Relaxed structures from a DFT study of the reaction O-H* + Nb(OEt)5 → O-Nb(OEt)4* + EtOH (first ligand exchange) on hydroxylated α-Al2O3(0001), with 15.3 bridging OH per nm²

They can include metastable forms, forms that only their symmetry keeps from distorting, and reference structures, such as a clean host or a free molecule. Many lattices were held, and may come from another functional. Learned potentials proposed many of the starting structures, and made any amorphous part.

A slab (49 Al, 10 C, 46 H, 1 Nb and 89 O atoms), relaxed in r2SCAN+rVV10 with the first 35 atoms held:
195
Lattice="12.5758 0 0 -6.2879 10.891 0 0 0 27.5" pbc="T T F"
Al 0.001 0 6
Al 8.085 1.556 6
Al 3.594 3.112 6
Al -0.897 4.668 6
Al 7.187 6.224 6
Al 2.696 7.78 6
Al -1.796 9.335 6
O 11.002 0.59 6.137
O 1.299 1.069 6.137
O 3.871 1.453 6.137
O 6.511 2.146 6.137
O 9.383 2.625 6.137
O -0.621 3.009 6.137
O 2.019 3.702 6.137
O 4.892 4.181 6.137
O 7.464 4.565 6.137
O -2.472 5.258 6.137
O 0.401 5.737 6.137
O 2.972 6.121 6.137
O 5.612 6.814 6.137
O -4.091 7.293 6.137
O -1.519 7.677 6.137
O 1.121 8.369 6.137
O 3.994 8.848 6.137
O 6.565 9.233 6.137
O -3.37 9.925 6.137
O -0.498 10.404 6.137
O 2.074 10.789 6.137
Al 5.391 1.038 7.002
Al 0.899 2.594 7.002
Al 8.984 4.149 7.002
Al 4.492 5.705 7.002
Al 0.001 7.261 7.002
Al -4.491 8.817 7.002
Al 3.594 10.373 7.002
Al 2.696 0.519 7.277
Al 10.779 2.075 7.277
Al 6.289 3.631 7.281
Al 1.798 5.187 7.278
Al -2.695 6.741 7.281
Al 5.391 8.297 7.28
Al 0.901 9.855 7.278
O 4.278 0.064 8.276
O 6.786 0.556 8.28
O 9.597 0.93 8.277
O -0.221 1.624 8.273
O 2.295 2.114 8.275
O 5.106 2.485 8.28
O 7.869 3.178 8.278
O 10.38 3.671 8.277
O 0.613 4.045 8.277
O 3.379 4.732 8.278
O 5.89 5.225 8.279
O 8.701 5.6 8.277
O -1.113 6.291 8.278
O 1.399 6.78 8.275
O 4.211 7.152 8.276
O 6.972 7.846 8.279
O -3.094 8.345 8.284
O -0.279 8.714 8.279
O 2.481 9.399 8.278
O 4.991 9.893 8.275
O -4.771 10.267 8.282
Al 12.57 0 9.144
Al 2.7 7.773 9.148
Al -1.788 9.337 9.145
Al 8.086 1.555 9.152
Al 3.592 3.11 9.152
Al -0.901 4.669 9.15
Al 7.189 6.222 9.154
Al 5.392 1.041 9.608
Al 0.889 2.605 9.597
Al 8.979 4.148 9.61
Al 4.494 5.697 9.611
Al 0.002 7.258 9.607
Al -4.489 8.818 9.613
Al 3.588 10.368 9.608
O 1.083 0.966 10.433
O -1.525 7.9 10.444
O 8.357 0.116 10.461
O 11.181 0.471 10.466
O 3.862 1.647 10.457
O 6.703 2.031 10.462
O 9.199 2.515 10.462
O -0.622 3.234 10.461
O 2.206 3.586 10.457
O 4.705 4.061 10.463
O 7.464 4.787 10.465
O -2.286 5.144 10.464
O 0.218 5.63 10.463
O 2.976 6.339 10.46
O 5.799 6.697 10.467
O 8.298 7.185 10.458
O 1.313 8.25 10.456
O 3.814 8.738 10.459
O 6.568 9.456 10.462
O -3.171 9.844 10.488
O -0.697 10.309 10.484
Al 2.633 0.54 11.328
Al 10.78 2.072 11.382
Al 6.292 3.625 11.403
Al 1.805 5.177 11.386
Al -2.693 6.736 11.394
Al 5.395 8.292 11.384
Al 0.907 9.838 11.389
Al 12.551 0.013 11.718
Al 8.065 1.564 11.72
Al 3.582 3.116 11.726
Al -0.916 4.691 11.717
Al 7.169 6.239 11.724
Al 2.68 7.792 11.714
Al -1.793 9.324 11.708
O 2.461 1.965 12.533
O 5.124 2.658 12.528
O -2.962 8.23 12.534
O -0.252 8.849 12.535
O 6.928 0.436 12.597
O 9.609 1.093 12.561
O -0.418 1.543 12.619
H 0.331 2.167 12.621
O 7.675 3.091 12.624
O -2.041 3.553 12.604
H 8.432 3.704 12.643
O 0.62 4.21 12.577
O 3.168 4.636 12.626
O 6.04 5.113 12.601
O 8.709 5.765 12.569
O -1.323 6.206 12.623
O 1.567 6.656 12.614
O 4.222 7.324 12.566
O 6.775 7.771 12.622
H 7.532 8.387 12.612
O 2.285 9.319 12.606
O 5.154 9.774 12.616
H 3.033 9.942 12.637
O -4.75 10.463 12.558
H 4.967 0.531 12.689
H 3.937 5.234 12.66
H -0.594 6.851 12.661
O -2.075 10.81 12.876
H -1.638 3.263 13.428
H 6.396 4.793 13.434
H 1.991 6.368 13.428
H -0.138 9.164 13.446
H 5.575 9.479 13.429
H 7.198 0.122 13.468
H 9.771 1.338 13.473
H 2.582 1.695 13.459
H 5.225 2.54 13.478
H 0.75 4.549 13.465
H 8.901 6.029 13.47
H 4.378 7.602 13.47
H -2.756 8.144 13.473
H -4.617 10.794 13.46
H 7.147 1.987 14.693
O 2.468 0.773 14.935
H 1.991 8.544 14.854
H 2.254 3.434 14.958
O 5.202 1.512 15.105
H 8.007 7.849 15.056
O -2.872 8.974 15.149
O -0.293 9.846 15.119
Nb -2.076 10.726 15.115
H -0.383 7.788 15.198
H 0.612 1.542 15.307
H 5.822 4.05 15.291
C 6.453 2.003 15.543
H -3.11 6.995 15.606
C -3.668 7.943 15.682
C 1.611 1.533 15.766
C 0.048 8.629 15.764
C 2.127 2.951 15.933
C 1.554 8.486 15.855
C 6.325 3.431 16.041
H 7.315 3.855 16.236
H 6.853 1.342 16.325
H 1.82 7.529 16.316
H 3.1 2.953 16.431
H 1.426 3.541 16.533
H 1.979 9.29 16.463
H 1.534 1.033 16.743
H -0.412 8.616 16.764
H 5.735 3.492 16.96
O -2.202 10.798 17.016
C -4.044 8.204 17.126
H -4.592 9.145 17.217
H 7.902 7.391 17.496
H 4.763 1.707 17.73
H -3.152 8.275 17.752
C 4.448 0.722 18.1
H 0.153 10.806 18.281
H 3.562 0.874 18.733
C 5.559 0.074 18.906
H -1.053 9.997 19.294
H 5.839 0.711 19.75

A slab (49 Al, 10 C, 46 H, 1 Nb and 89 O atoms), relaxed in r2SCAN+rVV10 with the first 35 atoms held:
195
Lattice="12.5758 0 0 -6.2879 10.891 0 0 0 27.5" pbc="T T F"
Al 0.001 0 6
Al 8.085 1.556 6
Al 3.594 3.112 6
Al -0.897 4.668 6
Al 7.187 6.224 6
Al 2.696 7.78 6
Al -1.796 9.335 6
O 11.002 0.59 6.137
O 1.299 1.069 6.137
O 3.871 1.453 6.137
O 6.511 2.146 6.137
O 9.383 2.625 6.137
O -0.621 3.009 6.137
O 2.019 3.702 6.137
O 4.892 4.181 6.137
O 7.464 4.565 6.137
O -2.472 5.258 6.137
O 0.401 5.737 6.137
O 2.972 6.121 6.137
O 5.612 6.814 6.137
O -4.091 7.293 6.137
O -1.519 7.677 6.137
O 1.121 8.369 6.137
O 3.994 8.848 6.137
O 6.565 9.233 6.137
O -3.37 9.925 6.137
O -0.498 10.404 6.137
O 2.074 10.788 6.137
Al 5.39 1.038 7.002
Al 0.899 2.594 7.002
Al 8.984 4.149 7.002
Al 4.492 5.705 7.002
Al 0.001 7.261 7.002
Al -4.49 8.817 7.002
Al 3.594 10.373 7.002
Al 2.696 0.519 7.277
Al 10.779 2.075 7.278
Al 6.289 3.631 7.281
Al 1.798 5.187 7.278
Al -2.695 6.742 7.281
Al 5.391 8.297 7.28
Al 0.9 9.854 7.279
O 4.278 0.064 8.277
O 6.787 0.556 8.28
O 9.597 0.93 8.278
O -0.221 1.624 8.272
O 2.296 2.115 8.275
O 5.106 2.485 8.279
O 7.87 3.178 8.279
O 10.38 3.671 8.277
O 0.613 4.045 8.277
O 3.379 4.732 8.278
O 5.891 5.225 8.279
O 8.701 5.599 8.277
O -1.113 6.292 8.279
O 1.398 6.78 8.275
O 4.211 7.153 8.277
O 6.972 7.846 8.279
O -3.094 8.345 8.284
O -0.279 8.714 8.28
O 2.481 9.4 8.279
O 4.99 9.893 8.275
O -4.771 10.267 8.281
Al 12.57 0 9.143
Al 2.699 7.774 9.149
Al -1.789 9.337 9.146
Al 8.087 1.555 9.153
Al 3.593 3.11 9.151
Al -0.901 4.67 9.151
Al 7.19 6.223 9.154
Al 5.393 1.04 9.607
Al 0.888 2.606 9.597
Al 8.98 4.149 9.611
Al 4.493 5.698 9.61
Al 0.001 7.259 9.609
Al -4.488 8.818 9.613
Al 3.588 10.369 9.609
O 1.083 0.967 10.431
O -1.526 7.9 10.448
O 8.357 0.116 10.461
O 11.181 0.471 10.467
O 3.864 1.649 10.457
O 6.702 2.032 10.462
O 9.199 2.515 10.463
O -0.623 3.235 10.461
O 2.206 3.586 10.457
O 4.705 4.061 10.462
O 7.464 4.786 10.466
O -2.287 5.145 10.466
O 0.218 5.63 10.463
O 2.976 6.338 10.461
O 5.799 6.696 10.466
O 8.298 7.183 10.458
O 1.313 8.25 10.457
O 3.814 8.738 10.459
O 6.567 9.456 10.46
O -3.169 9.846 10.485
O -0.696 10.309 10.485
Al 2.631 0.54 11.323
Al 10.78 2.072 11.384
Al 6.293 3.624 11.4
Al 1.805 5.177 11.386
Al -2.694 6.738 11.402
Al 5.395 8.292 11.383
Al 0.908 9.839 11.391
Al 12.551 0.012 11.719
Al 8.066 1.563 11.722
Al 3.581 3.116 11.723
Al -0.917 4.692 11.717
Al 7.167 6.237 11.723
Al 2.681 7.791 11.715
Al -1.793 9.322 11.709
O 2.46 1.964 12.531
O 5.124 2.649 12.529
O -2.965 8.235 12.536
O -0.252 8.85 12.538
O 6.928 0.437 12.595
O 9.61 1.092 12.561
O -0.416 1.543 12.619
H 0.332 2.167 12.622
O 7.675 3.092 12.624
O -2.041 3.552 12.605
H 8.433 3.704 12.644
O 0.62 4.211 12.577
O 3.17 4.634 12.627
O 6.04 5.11 12.604
O 8.706 5.766 12.573
O -1.325 6.205 12.625
O 1.569 6.655 12.616
O 4.223 7.324 12.567
O 6.775 7.771 12.615
H 7.534 8.385 12.607
O 2.286 9.319 12.606
O 5.158 9.772 12.619
H 3.032 9.944 12.636
O -4.747 10.462 12.552
H 4.971 0.545 12.672
H 3.936 5.235 12.66
H -0.6 6.854 12.67
O -2.065 10.819 12.869
H -1.637 3.263 13.428
H 6.405 4.797 13.436
H 1.997 6.367 13.428
H -0.128 9.169 13.445
H 5.583 9.477 13.431
H 7.174 0.131 13.477
H 9.769 1.329 13.476
H 2.576 1.694 13.457
H 5.216 2.619 13.485
H 0.745 4.557 13.463
H 8.904 6.029 13.473
H 4.378 7.607 13.469
H -2.814 8.18 13.492
H -4.606 10.781 13.457
H 7.093 2.08 14.698
O 2.47 0.739 14.921
H 2.163 8.785 14.941
H 2.07 3.369 14.96
H 7.466 7.696 15.014
O -2.734 8.934 15.139
O -0.213 9.956 15.106
Nb -2.046 10.745 15.088
O 5.176 1.552 15.166
H -0.165 7.895 15.202
H 0.569 1.371 15.323
H 5.765 4.116 15.372
C 6.428 2.069 15.572
C 1.572 1.428 15.77
H -2.805 6.997 15.795
C 0.186 8.769 15.774
C 1.991 2.878 15.936
C 1.692 8.73 15.926
C 7.832 7.945 16.015
C 6.283 3.484 16.102
C -3.227 7.981 16.05
H 6.868 1.403 16.327
H 7.269 3.916 16.296
H -5.145 8.924 16.293
H 2.969 2.945 16.419
H 2.002 7.806 16.427
H 1.26 3.418 16.547
H 2.039 9.578 16.526
H 1.545 0.917 16.743
H 7.453 7.201 16.724
H -0.31 8.73 16.757
H 5.704 3.512 17.029
O -2.223 10.716 16.996
H -2.869 8.25 17.054
H 4.654 1.657 17.711
C 4.402 0.654 18.082
H 0.155 10.856 18.217
H 3.522 0.751 18.731
C 5.564 0.067 18.86
H -0.981 9.968 19.245
H 5.823 0.712 19.704

A slab (49 Al, 8 C, 40 H, 1 Nb and 88 O atoms), relaxed in r2SCAN+rVV10 with the first 35 atoms held:
186
Lattice="12.5758 0 0 -6.2879 10.891 0 0 0 27.5" pbc="T T F"
Al 0.001 0 6
Al 8.085 1.556 6
Al 3.594 3.112 6
Al -0.897 4.668 6
Al 7.187 6.224 6
Al 2.696 7.78 6
Al -1.796 9.335 6
O 11.002 0.59 6.137
O 1.299 1.069 6.137
O 3.871 1.453 6.137
O 6.511 2.146 6.137
O 9.383 2.625 6.137
O -0.621 3.009 6.137
O 2.019 3.702 6.137
O 4.892 4.181 6.137
O 7.464 4.565 6.137
O -2.472 5.258 6.137
O 0.401 5.737 6.137
O 2.972 6.121 6.137
O 5.612 6.814 6.137
O -4.091 7.293 6.137
O -1.519 7.677 6.137
O 1.121 8.369 6.137
O 3.994 8.848 6.137
O 6.565 9.233 6.137
O -3.37 9.925 6.137
O -0.498 10.404 6.137
O 2.074 10.789 6.137
Al 5.391 1.038 7.002
Al 0.899 2.594 7.002
Al 8.984 4.149 7.002
Al 4.492 5.705 7.002
Al 0.001 7.261 7.002
Al -4.491 8.817 7.002
Al 3.594 10.373 7.002
Al 2.695 0.518 7.278
Al 10.78 2.074 7.28
Al 6.29 3.63 7.28
Al 1.796 5.186 7.275
Al -2.695 6.743 7.279
Al 5.392 8.298 7.28
Al 0.898 9.857 7.279
O 4.277 0.069 8.278
O 6.789 0.562 8.279
O 9.599 0.932 8.278
O -0.216 1.619 8.277
O 2.296 2.112 8.271
O 5.109 2.491 8.28
O 7.87 3.178 8.283
O 10.38 3.671 8.28
O 0.613 4.042 8.271
O 3.381 4.735 8.275
O 5.89 5.225 8.281
O 8.702 5.598 8.282
O -1.119 6.293 8.274
O 1.398 6.785 8.274
O 4.209 7.154 8.277
O 6.972 7.842 8.281
O -3.094 8.338 8.277
O -0.285 8.713 8.279
O 2.478 9.403 8.28
O 4.992 9.892 8.277
O -4.773 10.262 8.274
Al 3.593 3.108 9.139
Al -0.9 4.667 9.144
Al 2.696 7.781 9.143
Al 8.088 1.557 9.155
Al 7.192 6.221 9.155
Al -1.802 9.339 9.152
Al -6.282 10.885 9.151
Al 5.388 1.04 9.613
Al 0.895 2.578 9.603
Al 8.982 4.151 9.618
Al 4.498 5.704 9.602
Al -0.016 7.275 9.598
Al -4.488 8.814 9.613
Al 3.596 10.373 9.608
O 1.113 0.947 10.45
O 2.207 3.607 10.426
O 0.199 5.636 10.425
O 8.366 0.125 10.46
O 11.188 0.471 10.466
O 3.864 1.678 10.457
O 6.694 2.036 10.474
O 9.203 2.523 10.475
O -0.615 3.227 10.461
O 4.692 4.083 10.48
O 7.457 4.786 10.467
O -2.282 5.142 10.482
O 2.971 6.342 10.453
O 5.796 6.7 10.466
O 8.3 7.181 10.47
O -1.527 7.903 10.463
O 1.305 8.253 10.468
O 3.81 8.735 10.458
O 6.566 9.447 10.463
O -3.182 9.813 10.466
O -0.677 10.298 10.462
Al 1.767 5.192 11.278
Al 2.698 0.511 11.414
Al 10.79 2.062 11.402
Al 6.283 3.628 11.406
Al -2.694 6.737 11.407
Al 5.396 8.29 11.394
Al 0.912 9.861 11.379
Al 12.561 0.004 11.715
Al 8.069 1.582 11.725
Al 3.561 3.124 11.697
Al -0.902 4.656 11.718
Al 7.157 6.239 11.723
Al 2.698 7.795 11.713
Al -1.801 9.346 11.714
O 2.407 2.015 12.516
O 6.949 0.44 12.61
O 9.606 1.098 12.577
O -0.407 1.52 12.618
H 0.361 2.116 12.638
O 5.087 2.672 12.57
O 7.658 3.097 12.635
O -1.98 3.521 12.646
O 0.666 4.326 12.577
O 3.101 4.672 12.64
O 6.024 5.111 12.606
O 8.687 5.759 12.579
O -1.321 6.183 12.569
O 1.574 6.646 12.617
H 0.694 7.071 12.627
O 4.214 7.3 12.559
O 6.762 7.76 12.629
O -2.947 8.224 12.595
H 7.511 8.383 12.648
O -0.25 8.869 12.572
O 2.282 9.314 12.611
O 5.136 9.767 12.597
O -4.769 10.43 12.58
O -2.216 10.855 12.627
H 4.795 0.612 12.682
H 8.402 3.724 12.67
H 3.842 5.31 12.714
H 3.039 9.927 12.652
H 7.359 0.167 13.437
H -1.502 3.255 13.444
H 6.395 4.829 13.447
H 5.512 9.496 13.439
H 9.768 1.406 13.47
H 2.441 2.127 13.483
H 5.198 2.887 13.498
H 8.829 6.008 13.493
H -1.025 6.422 13.458
H 4.292 7.552 13.481
H -2.667 8.04 13.494
H -0.134 9.232 13.453
H -4.603 10.748 13.47
Nb 1.402 4.892 14.285
H 1.242 8.209 14.72
O 2.37 3.25 14.84
H 4.828 6.098 14.849
O 0.271 6.391 14.924
H -1.245 8.611 15.127
O -0.04 3.924 15.197
H -1.863 4.896 15.183
O 2.826 5.829 15.249
H 3.341 0.833 15.307
H 4.352 4.455 15.297
H 10.35 2.436 15.52
C 4.169 5.521 15.515
C 0.672 7.634 15.466
C -1.215 4.318 15.863
C -0.547 8.4 15.946
C 3.431 1.541 16.139
H 4.42 2.006 16.071
C 2.337 2.592 16.084
H 1.344 2.139 16.22
H 1.355 7.453 16.305
C 10.624 3.087 16.357
H -0.252 9.359 16.385
H -0.968 4.982 16.702
H -1.089 7.827 16.703
H 2.47 3.322 16.898
H 9.708 3.372 16.882
H -1.322 2.509 17.038
C 4.505 5.824 16.964
H 3.381 0.98 17.077
H 5.556 5.599 17.169
H 4.326 6.879 17.189
H 3.886 5.224 17.636

A slab (49 Al, 8 C, 40 H, 1 Nb and 88 O atoms), relaxed in r2SCAN+rVV10 with the first 35 atoms held:
186
Lattice="12.5758 0 0 -6.2879 10.891 0 0 0 27.5" pbc="T T F"
Al 0.001 0 6
Al 8.085 1.556 6
Al 3.594 3.112 6
Al -0.897 4.668 6
Al 7.187 6.224 6
Al 2.696 7.78 6
Al -1.796 9.335 6
O 11.002 0.59 6.137
O 1.299 1.069 6.137
O 3.871 1.453 6.137
O 6.511 2.146 6.137
O 9.383 2.625 6.137
O -0.621 3.009 6.137
O 2.019 3.702 6.137
O 4.892 4.181 6.137
O 7.464 4.565 6.137
O -2.472 5.258 6.137
O 0.401 5.737 6.137
O 2.972 6.121 6.137
O 5.612 6.814 6.137
O -4.091 7.293 6.137
O -1.519 7.677 6.137
O 1.121 8.369 6.137
O 3.994 8.848 6.137
O 6.565 9.233 6.137
O -3.37 9.925 6.137
O -0.498 10.404 6.137
O 2.074 10.789 6.137
Al 5.391 1.038 7.002
Al 0.899 2.594 7.002
Al 8.984 4.149 7.002
Al 4.492 5.705 7.002
Al 0.001 7.261 7.002
Al -4.491 8.817 7.002
Al 3.594 10.373 7.002
Al 2.694 0.517 7.278
Al 10.78 2.074 7.281
Al 6.291 3.631 7.28
Al 1.797 5.187 7.274
Al -2.695 6.743 7.279
Al 5.391 8.298 7.281
Al 0.9 9.857 7.279
O 4.277 0.069 8.278
O 6.79 0.563 8.28
O 9.601 0.933 8.28
O -0.214 1.618 8.28
O 2.297 2.111 8.27
O 5.11 2.489 8.279
O 7.871 3.179 8.284
O 10.381 3.671 8.278
O 0.614 4.042 8.272
O 3.379 4.733 8.275
O 5.89 5.224 8.28
O 8.701 5.598 8.281
O -1.119 6.294 8.272
O 1.396 6.788 8.272
O 4.209 7.154 8.276
O 6.973 7.843 8.28
O -3.094 8.338 8.277
O -0.287 8.714 8.279
O 2.478 9.405 8.281
O 4.991 9.892 8.28
O -4.774 10.263 8.278
Al 3.595 3.107 9.136
Al -0.901 4.669 9.14
Al 2.696 7.783 9.147
Al 8.093 1.558 9.158
Al 7.19 6.221 9.153
Al -1.803 9.339 9.15
Al 6.29 10.882 9.157
Al 5.394 1.041 9.61
Al 0.892 2.575 9.6
Al 8.985 4.151 9.619
Al 4.496 5.708 9.604
Al -0.013 7.279 9.594
Al -4.494 8.813 9.613
Al 3.599 10.373 9.616
O 2.207 3.585 10.432
O 0.197 5.64 10.421
O 2.958 6.339 10.438
O 8.369 0.132 10.464
O 11.19 0.476 10.472
O 1.118 0.95 10.457
O 3.869 1.675 10.458
O 6.696 2.04 10.475
O 9.208 2.527 10.479
O -0.61 3.228 10.46
O 4.692 4.08 10.475
O 7.462 4.788 10.47
O -2.281 5.145 10.477
O 5.799 6.701 10.462
O 8.304 7.183 10.471
O -1.523 7.898 10.467
O 1.301 8.259 10.467
O 3.805 8.732 10.463
O 6.563 9.446 10.468
O -3.18 9.808 10.464
O -0.679 10.301 10.46
Al 1.774 5.189 11.262
Al 2.699 0.505 11.39
Al 10.798 2.071 11.423
Al 6.284 3.631 11.404
Al -2.69 6.732 11.402
Al 5.384 8.284 11.417
Al 0.912 9.87 11.382
Al 12.559 0 11.725
Al 8.076 1.592 11.73
Al 3.563 3.119 11.694
Al -0.876 4.655 11.708
Al 7.16 6.24 11.715
Al 2.679 7.798 11.723
Al -1.8 9.347 11.714
O 4.197 7.306 12.536
O 6.947 0.456 12.609
O 9.607 1.121 12.593
O -0.403 1.513 12.628
O 2.422 2.006 12.568
O 5.085 2.677 12.579
O 7.655 3.107 12.636
O -1.959 3.545 12.646
O 0.705 4.334 12.559
O 3.105 4.664 12.611
O 6.018 5.119 12.598
O 8.693 5.776 12.601
O -1.261 6.211 12.569
O 1.537 6.654 12.614
H 0.626 7.019 12.602
O 6.765 7.755 12.633
O -2.932 8.22 12.608
H 7.503 8.389 12.648
O -0.251 8.893 12.569
O 2.272 9.324 12.613
O 5.126 9.77 12.594
O -4.76 10.422 12.568
O -2.216 10.867 12.623
H 4.818 0.6 12.661
H 0.355 2.117 12.693
H 8.396 3.737 12.68
H 3.858 5.278 12.727
H 3.043 9.918 12.659
H 7.355 0.177 13.434
H 9.772 1.446 13.48
H 2.74 1.806 13.453
H 5.219 2.931 13.494
H -1.475 3.359 13.47
H 6.36 4.855 13.457
H -1.349 6.125 13.524
H 8.734 6.132 13.491
H 4.21 7.221 13.495
H -2.587 8.039 13.485
H -0.125 9.226 13.459
H 5.424 9.478 13.459
H -4.603 10.694 13.473
Nb 1.471 4.957 14.252
H 1.32 8.146 14.69
O 3.042 6.063 14.835
O -0.143 3.942 14.873
H -1.162 8.502 15.141
O 2.429 3.558 15.218
O 0.417 6.34 15.157
H 5.66 5.968 15.329
H 2.715 1.537 15.377
H 9.892 3.251 15.409
C 0.8 7.651 15.521
H 4.937 4.362 15.614
H 1.049 2.09 15.655
C 2.105 2.34 15.834
H 11.014 1.975 15.926
C 5.029 5.38 16.004
C -0.428 8.432 15.952
C -0.777 3.979 16.126
C 3.648 6.009 16.103
C 10.651 2.983 16.151
H -0.152 9.449 16.248
H -1.146 4.997 16.322
H 1.509 7.604 16.357
H 3.74 7.033 16.5
H 3.034 5.442 16.819
H -0.918 7.946 16.8
H -0.064 3.746 16.933
H 5.517 5.337 16.983
H 10.173 2.968 17.135
C 2.422 2.385 17.319
H 3.481 2.609 17.476
H 2.193 1.427 17.794
H 1.835 3.163 17.813

A slab (49 Al, 8 C, 40 H, 1 Nb and 88 O atoms), relaxed in r2SCAN+rVV10 with the first 35 atoms held:
186
Lattice="12.5758 0 0 -6.2879 10.891 0 0 0 27.5" pbc="T T F"
Al 0.001 0 6
Al 8.085 1.556 6
Al 3.594 3.112 6
Al -0.897 4.668 6
Al 7.187 6.224 6
Al 2.696 7.78 6
Al -1.796 9.335 6
O 11.002 0.59 6.137
O 1.299 1.069 6.137
O 3.871 1.453 6.137
O 6.511 2.146 6.137
O 9.383 2.625 6.137
O -0.621 3.009 6.137
O 2.019 3.702 6.137
O 4.892 4.181 6.137
O 7.464 4.565 6.137
O -2.472 5.258 6.137
O 0.401 5.737 6.137
O 2.972 6.121 6.137
O 5.612 6.814 6.137
O -4.091 7.293 6.137
O -1.519 7.677 6.137
O 1.121 8.369 6.137
O 3.994 8.848 6.137
O 6.565 9.233 6.137
O -3.37 9.925 6.137
O -0.498 10.404 6.137
O 2.074 10.789 6.137
Al 5.391 1.038 7.002
Al 0.899 2.594 7.002
Al 8.984 4.149 7.002
Al 4.492 5.705 7.002
Al 0.001 7.261 7.002
Al -4.491 8.817 7.002
Al 3.594 10.373 7.002
Al 2.695 0.517 7.278
Al 10.78 2.074 7.28
Al 6.29 3.631 7.279
Al 1.796 5.187 7.275
Al -2.695 6.743 7.28
Al 5.392 8.298 7.28
Al 0.899 9.856 7.279
O 4.276 0.069 8.279
O 6.788 0.562 8.279
O 9.601 0.933 8.278
O -0.215 1.619 8.281
O 2.296 2.113 8.273
O 5.109 2.489 8.278
O 7.87 3.178 8.282
O 10.382 3.67 8.282
O 0.613 4.042 8.274
O 3.378 4.733 8.273
O 5.89 5.226 8.279
O 8.703 5.598 8.282
O -1.119 6.292 8.276
O 1.395 6.785 8.271
O 4.21 7.155 8.272
O 6.973 7.843 8.281
O -3.094 8.338 8.277
O -0.287 8.713 8.278
O 2.479 9.404 8.278
O 4.992 9.893 8.278
O -4.773 10.264 8.277
Al 3.596 3.109 9.136
Al -0.901 4.668 9.149
Al 2.696 7.781 9.141
Al 8.089 1.557 9.154
Al 7.191 6.221 9.155
Al -1.802 9.337 9.152
Al -6.283 10.882 9.156
Al 5.389 1.04 9.61
Al 0.893 2.578 9.602
Al 8.984 4.153 9.62
Al 4.498 5.709 9.6
Al -0.016 7.275 9.598
Al -4.491 8.811 9.614
Al 3.596 10.372 9.61
O 2.199 3.596 10.442
O 0.202 5.632 10.429
O 2.964 6.345 10.43
O 8.365 0.129 10.457
O 11.189 0.473 10.47
O 1.115 0.952 10.458
O 3.865 1.679 10.456
O 6.69 2.038 10.475
O 9.202 2.522 10.471
O -0.605 3.227 10.473
O 4.691 4.081 10.469
O 7.458 4.786 10.466
O -2.277 5.139 10.485
O 5.799 6.703 10.461
O 8.305 7.181 10.473
O -1.525 7.9 10.465
O 1.304 8.259 10.46
O 3.81 8.736 10.459
O 6.565 9.449 10.468
O -3.182 9.81 10.466
O -0.681 10.298 10.46
Al 1.771 5.204 11.273
Al 2.7 0.508 11.395
Al 10.788 2.062 11.397
Al 6.28 3.63 11.406
Al -2.687 6.73 11.414
Al 5.392 8.289 11.41
Al 0.909 9.865 11.376
Al 12.56 0.002 11.725
Al 8.066 1.586 11.724
Al 3.56 3.126 11.691
Al -0.879 4.655 11.73
Al 7.16 6.241 11.718
Al 2.693 7.806 11.709
Al -1.802 9.345 11.717
O 4.207 7.302 12.535
O 6.937 0.447 12.6
O 9.601 1.105 12.578
O -0.409 1.522 12.63
O 2.411 2.015 12.552
O 5.074 2.684 12.583
O 7.652 3.1 12.632
O -1.989 3.523 12.629
O 0.686 4.346 12.638
O 3.123 4.701 12.585
O 6.015 5.118 12.591
O 8.685 5.759 12.584
O -1.307 6.182 12.571
O 1.571 6.655 12.596
H 0.678 7.049 12.617
O 6.764 7.758 12.632
O -2.938 8.221 12.607
O -0.249 8.873 12.565
O 2.273 9.323 12.607
O 5.13 9.771 12.598
O -4.762 10.431 12.574
O -2.216 10.867 12.622
H 4.814 0.604 12.665
H 0.364 2.113 12.672
H 8.389 3.734 12.666
H 3.874 5.329 12.661
H 7.512 8.381 12.651
H 3.034 9.93 12.653
H 7.33 0.166 13.432
H -1.553 3.214 13.431
H 9.742 1.404 13.478
H 2.698 1.873 13.459
H 5.156 2.96 13.499
H 6.351 4.862 13.453
H 8.805 6.023 13.497
H -1.015 6.321 13.488
H 4.205 7.328 13.497
H -2.618 8.027 13.49
H -0.101 9.188 13.458
H 5.449 9.476 13.455
H -4.6 10.708 13.477
Nb 1.579 4.925 14.282
O 0.19 6.245 14.883
O 2.923 6.224 14.934
O 2.844 3.551 14.957
H -1.543 4.41 15.067
H 5.594 6.415 15.072
H 1.269 8.001 15.051
H 11.225 1.862 15.179
H -0.503 8.138 15.195
O 0.413 3.775 15.334
H 5.122 4.723 15.369
H 3.506 1.705 15.494
C 0.371 7.517 15.462
H 1.736 1.929 15.574
C 2.706 2.414 15.771
C -0.908 3.883 15.796
C 5.131 5.732 15.792
C 11.126 2.491 16.071
C 3.706 6.154 16.106
H 10.075 2.536 16.371
H 3.704 7.15 16.575
H -0.928 4.493 16.711
H 5.739 5.725 16.703
H 3.271 5.455 16.834
H -0.88 2.009 16.871
C 0.454 7.429 16.975
C 2.808 2.732 17.25
H 1.295 6.797 17.273
H -0.461 6.997 17.388
H 0.598 8.421 17.414
H 3.77 3.196 17.485
H 2.005 3.416 17.539
H 2.712 1.818 17.845
